| Compound | Functional | Conduction band offset ΔEc (positive if lower in Al0.875Ga0.125Sb) [eV] | Valence band offset ΔEv (positive if lower in In0.1875Ga0.8125Sb) [eV] | Calculated bandgap of Al0.875Ga0.125Sb [eV] | Calculated bandgap of In0.1875Ga0.8125Sb [eV] |
|---|---|---|---|---|---|
| junction between AlGaSb (Al content 87.5%) and InGaSb (In content 18.75%) on InP0.5625Sb0.4375(001) | HSE06 + spin-orbit coupling | -0.639 | -0.435 | 1.463 | 0.389 |